According to rVV10, Li2Ba2ZrS5 [C2/m] has a conduction-band effective mass of 0.53 m_0.
According to B3LYP, monoclinic TaLuO₄ [#14] has a calculated widest DOS gap near the Fermi level EF of 5.736 eV and a calculated gap between the highest occupied and lowest unoccupied levels of 5.736 eV.
According to r2SCAN meta-GGA, In5PAs4 [Imm2] (remark: doubtful: the gap is so narrow that the bands may be inverted) has a hole effective mass (harmonic mean over directions) of 0.060 m_0.
At the r2SCAN meta-GGA level, monoclinic Zn₃AuNi [#11] shows an electronic DOS in a window of about ±0.2 eV centered on the Fermi energy of 0.275 states/eV per atom.
According to optB88-vdW, tetragonal BiAlPt₂Zr₂ [#122] has a calculated E_gap of 0.97 eV.
According to HSE06 hybrid DFT, hexagonal LuTeH(112̄0) [#187] (d_slab = 5.8 Å) has a calculated E_gap of 1.68 eV.
At the r²SCAN+D3(BJ) level, BiSbSSeTe [Pm] shows a conduction-band effective mass of 0.17 m_0.
According to MS-PBEl, a gold substitutional on zinc (site 1 of 2) in tetragonal ordered Cd₀.₄Zn₀.₆Se [#119] (1/9 substitution) has a calculated widest DOS gap near the Fermi level EF of 0.763 eV and a calculated gap between the highest occupied and lowest unoccupied levels of 0.000 eV.